DFT results

tetragonal Au-Cu-Al compound AuCuAl4 (I422), neutral Al(Cu) defect, simulation box of 24 atoms
functional: GGA-PBE
DOS within ~0.4 eV of E_F: 0.290 states/eV per atom

hexagonal rhenium diboride, Mo(Re) defect, Mo doping level: 12.5%
functional: r²SCAN
DOS within ~0.4 eV of E_F: 0.223 states/eV per atom

PdNb2S6 (palladium niobium sulfide), two-dimensional (2D) nanosheet
functional: GGA-PBE
DOS within ~0.4 eV of E_F: 0.169 states/eV per atom

trigonal ZrWSe2Te2 (P3m1), substitutional vanadium impurity at the Zr site, substituted fraction x = 1/4
functional: GGA-PBE
DOS within ~0.4 eV of E_F: 0.386 states/eV per atom
spin polarization near the Fermi level: 12.39 %
net spin magnetization integrated over the cell: 2.209 μB
largest on-site spin moment: 1.979 μB

Hf5ZrAlGaN2 (Cm)
functional: GGA-PBE
DOS within ~0.4 eV of E_F: 0.501 states/eV per atom

IrPtSi2 (Cm), neutral Ir vacancy (site 3 of 3), 32-atom cell
functional: GGA-PBE
DOS within ~0.4 eV of E_F: 0.193 states/eV per atom

orthorhombic molybdenum mononitride (MoN) (Amm2), W(Mo) defect, doped at 1 in 16, biaxially strained by -3% in the (10-10) plane
functional: GGA-PBE
DOS within ~0.4 eV of E_F: 0.514 states/eV per atom

B1 lanthanum arsenide
functional: r²SCAN
remark: doubtful
DOS within ~0.4 eV of E_F: 0.075 states/eV per atom

β-Ti3Au, Hf(Ti) defect, Hf doping level: 8.33%
functional: rSCAN
DOS within ~0.4 eV of E_F: 0.999 states/eV per atom

W3GeSi5 (Cm)
functional: LDA (VWN)
DOS within ~0.4 eV of E_F: 0.156 states/eV per atom

hexagonal Li2CuP (lithium copper phosphide) (P63/mmc), Cd(Li) defect, substituted fraction x = 1/16
functional: GGA-PBE
DOS within ~0.4 eV of E_F: 0.097 states/eV per atom

cubic Ti-Ni-Al compound TiNi2Al (Fm-3m)
functional: r²SCAN
DOS within ~0.4 eV of E_F: 0.736 states/eV per atom

orthorhombic Ti-Mo-Al compound Ti3MoAl8 (Imm2), neutral B(i) defect, simulation box of 24 atoms
functional: GGA-PBEsol
DOS within ~0.4 eV of E_F: 0.500 states/eV per atom

B2 ZnAg, neutral v(Ag) defect, simulation box of 32 atoms
functional: r²SCAN
DOS within ~0.4 eV of E_F: 0.254 states/eV per atom

monoclinic Na-Sn compound NaSn2 (C2/m), In(Sn) defect (site 2 of 5), substituted fraction x = 1/16
functional: GGA-PBEsol
DOS within ~0.4 eV of E_F: 0.212 states/eV per atom

trigonal Nb4WCN4 (P3m1), neutral v(Nb) defect (site 2 of 4), simulation box of 40 atoms
functional: r²SCAN
DOS within ~0.4 eV of E_F: 0.145 states/eV per atom

Hf4C3N (Pm-3m), Y substituting for Hf (next to 4 C and 2 N), 6.25% Y
functional: r²SCAN
DOS within ~0.4 eV of E_F: 0.165 states/eV per atom

orthorhombic Si4C3Ge (Pmm2), neutral Cu(i) defect, simulation box of 32 atoms
functional: GGA-PBEsol
DOS within ~0.4 eV of E_F: 0.102 states/eV per atom

tetragonal InLiO (indium lithium oxide) (P4/mmm), Cd(In) defect, 1 in every 8, with -1.5% equibiaxial strain parallel to (001) in the ordered crystal's frame
functional: LAK
DOS within ~0.4 eV of E_F: 0.158 states/eV per atom

hexagonal ScZnSi (scandium zinc silicide) (P-6m2)
functional: r²SCAN
DOS within ~0.4 eV of E_F: 0.418 states/eV per atom

tetragonal Co2NiRuSi8 (cobalt nickel ruthenium silicide) (I4/mmm)
functional: GGA-PBEsol
DOS within ~0.4 eV of E_F: 0.362 states/eV per atom
enthalpy of mixing ΔH_mix from the P4/mmm end members CoNiSi4 and CoRuSi4: 2.344 meV per atom

orthorhombic Fe-Co-Pt-Ni compound FeCoPtNi (Pmmm)
functional: LDA
DOS within ~0.4 eV of E_F: 0.917 states/eV per atom
spin polarization near the Fermi level: -35.57 %
largest on-site spin moment: 2.854 μB

AlGaNAs (P3m1), Ge substituting for Al (4-fold site), 25% Ge
functional: r²SCAN
DOS within ~0.4 eV of E_F: 0.186 states/eV per atom

cubic platinum (Pt) (Fm-3m), neutral v(Pt) defect, simulation box of 27 atoms
functional: GGA-PBE
DOS within ~0.4 eV of E_F: 1.451 states/eV per atom